Simulation summary

C-type Y2O3, Al–O defect pair (Al_Y–O_i), ground-state structure at each charge state q
functional: HSE06 hybrid DFT
remark: it may have changed its form; not checked against measurements
change in formation energy at +2% biaxial strain in the (001) plane in the most favourable orientation (charge 0): 27 meV

MgO (Fm-3m), Ga on Mg's site next to Sc on Mg's site, in its lowest form at each charge
functional: HSE06 hybrid DFT
remark: the supercell may bias an open shell's anisotropy; a charge isn't stable at this strain; not checked against measurements
change in formation energy at +2% biaxial strain in the (001) plane in the most favourable orientation (charge -1, Fermi level at the valence band top): -593 meV

diamond-cubic Ge, In–F defect pair (In_Ge–F_i), ground-state structure at each charge state q
functional: HSE06 hybrid DFT
remark: the pair may not be bound; a charge isn't stable at this strain
change in formation energy at +2% biaxial strain in the (001) plane in the most favourable orientation (charge -2, Fermi level at the valence band top): -583 meV

diamond cubic Si (Fd-3m), Se on Si's site next to Zn on Si's site, in its lowest form at each charge
functional: HSE06 hybrid DFT
remark: a charge isn't stable at this strain
change in formation energy at +2% biaxial strain in the (001) plane in the most favourable orientation (charge +1, Fermi level at the valence band top): -34 meV